According to r2SCAN+rVV10, the reaction O-H* + Ru(C6H6)(chd) → O-Ru(C6H6)(chd·H)* (Ru(C6H6)(chd) = (benzene)(1,3-cyclohexadiene)ruthenium) on amorphous SiO2 film surface with an areal OH density of 4.1/nm² (1.45 nm² of surface per supercell) (remark: this method missed its lab check on barriers; a lower path may exist; one patch of a glass that a learned potential made; the slab has a lower form) has an activation barrier (from the adsorbed state) of 0.75 eV and a transition-state energy (relative to the separated reactants) of -0.33 eV. At the optB88-vdW//r2SCAN+rVV10 level, the reaction GeH4 → GeH3* + H* on bare Si0.5Ge0.5(100), with buckled dimers (p(2×2)) (1.22 nm² cell) (remark: r2SCAN+rVV10 missed its lab check on barriers; a lower path may exist; one random arrangement of the alloy) shows an activation barrier (from the adsorbed state) of 0.39 eV and a transition-state energy (relative to the separated reactants) of -0.04 eV. At the HSE06-D3(BJ)//r2SCAN+rVV10 level, the reaction AsH2* → AsH* + H* (decomposition of an adsorbed fragment; the group's H moves to a surface Si atom that is two bonds from its site, and its As atom bonds to a surface Si atom that is two bonds from its site) at the two atoms of one dimer (Si-AsH2 and Si-H) on otherwise bare Si(001)-(2×1) (slab model with a 2.36 nm² lateral cell) (remark: r2SCAN+rVV10 missed its lab check on barriers; a bare dimer is flat rather than buckled in some state; a spin crossing wasn't calculated) shows an activation barrier of 0.84 eV. According to HSE06-D3(BJ)//r2SCAN+rVV10, the reaction AsH3(g) → AsH2* + H* (dissociative adsorption; AsH2 goes to the Ga atom and H to the As atom) at two top atoms that surface each other across a trough (bare Ga and bare As) on clean GaAs(110) surface (slab model with a 1.35 nm² lateral cell) (remark: r2SCAN+rVV10 missed its lab check on barriers) has an activation barrier (from the adsorbed state) of 0.46 eV, a transition-state energy (relative to the separated reactants) of -0.38 eV and a reverse barrier of 0.24 eV. At the rev-vdW-DF2//r2SCAN+rVV10 level, the reaction AlCl3 → AlCl2* + Cl* (dissociative adsorption) on bare Rh(111) (0.99 nm² cell) (remark: r2SCAN+rVV10 missed its lab check on barriers; its electronic state is in doubt; r2SCAN+rVV10's magnetism here may be an artefact) shows an activation barrier (from the adsorbed state) of 0.09 eV, a transition-state energy (relative to the separated reactants) of -2.02 eV and a reverse barrier of 0.20 eV. According to rev-vdW-DF2//r2SCAN+rVV10, the reaction O-H* + WF6 → O-WF5* + HF on amorphous HfO2 film surface with an areal OH density of 6.7/nm² (1.19 nm² of surface per supercell) (remark: r2SCAN+rVV10 missed its lab check on barriers; a higher saddle may lie on the way; a lower path may exist; includes a rearrangement of the surface; one patch of a glass that a learned potential made) has an activation barrier (from the adsorbed state) of 1.01 eV. According to HSE06-D3(BJ)//r2SCAN+rVV10, the reaction C4H4N* + H* → pyrrole at a full inhibitor layer of pyrrole (bound by pyrrole + OH* → C4H4N* + H2O; 2.7 per nm²) on amorphous Al2O3 film surface with an areal OH density of 7.2/nm² (1.11 nm² of surface per supercell) (remark: r2SCAN+rVV10 missed its lab check on layers' densities and losses; one patch of a glass that a learned potential made; the slab has a lower form) has an activation barrier of 0.67 eV, a reaction energy (to the adsorbed products) of -0.06 eV, a reaction energy (to the separated products) of 0.63 eV and a desorption energy of the gaseous product of 0.68 eV. At the HSE06-D3(BJ)//r2SCAN+rVV10 level, the reaction BuSH → SBu* + H* (by S-H scission; BuSH = butanethiol) on native cobalt oxide, modelled as wurtzite CoO(0001) with 5.7 bridging OH/nm² (1.40 nm² of surface per supercell) (remark: r2SCAN+rVV10 missed its lab check on barriers; a lower path may exist; an unconfirmed saddle; includes a rearrangement of the surface) shows an activation barrier (from the adsorbed state) of 0.23 eV.